Simulation summary

Within HSE06 ΔSCF on r2SCAN+rVV10 geometries, a surface Al atom (bonded to 5 O, and to O of the adsorbate; 1.9 Å below the adsorbate-free surface's top heavy atom) beside intact adsorbed SiMe3(OEt) on Al2O3 (amorphous, 7.2 surface OH per nm²) (at a coverage of 0.90/nm²) (remark: its lab check passed, but had no case like this; one small patch, and a learned potential made the glass; the surface is metastable, as it has a lower form) is found to have a core-level Al 2p3/2 binding-energy shift (relative to the substrate's own line) of 0.79 eV.
Within r2SCAN ΔSCF on r2SCAN+rVV10 geometries, a surface Al atom (bonded to 6 Ni and 2 Al, and to 2 F and N of the adsorbate; 0.4 Å above the adsorbate-free surface's top heavy atom) beside reacted NF3 (split into N (on Al and Ni) and 3 × F (on Al)) on pristine NiAl(110) (at a coverage of 1.08/nm²) (remark: its lab check passed, but had no case like this; other products may be lower) is found to have a core-level Al 2p3/2 binding-energy shift (relative to the substrate's own line) of 1.64 eV, an initial-state part of the Al 2p3/2 shift (relative to the substrate's own line) of 1.19 eV and a final-state (screening) part of the Al 2p3/2 shift (relative to the substrate's own line) of 0.45 eV.
Within PBEsol ΔSCF on r2SCAN+rVV10 geometries, a surface Al atom (bonded to 6 Ru and 3 Al, and to 2 C and Ru of the adsorbate; 0.1 Å below the adsorbate-free surface's top heavy atom) beside intact adsorbed tricarbonyl(1,3-cyclohexadiene)ruthenium on pristine RuAl(110) (at a coverage of 1.00/nm²) (remark: its lab check passed, but had no case like this) is found to have a core-level Al 2p3/2 binding-energy shift (relative to the substrate's own line) of 0.74 eV.
Within r2SCAN ΔSCF on r2SCAN+rVV10 geometries, an Al atom (in C2H7AlN; bonded to N and C, and to 2 N of the surface) of the adsorbed product of the step N-AlEt2* + NH3 → N-AlEt(NH2)* + C2H6 (earlier: AlEt3 monomer binds at N-H and loses Et as C2H6) on NH2/H-terminated AlN(10-10) (one NH2 on each top-layer Al, one H on each top-layer N) (at a coverage of 1.08/nm²) (remark: its lab check passed, but had no case like this; the product may have lower forms) is found to have a core-level Al 2p3/2 binding-energy shift (relative to the substrate's own line) of -0.20 eV, an initial-state part of the Al 2p3/2 shift (relative to the substrate's own line) of -0.56 eV and a final-state (screening) part of the Al 2p3/2 shift (relative to the substrate's own line) of 0.36 eV.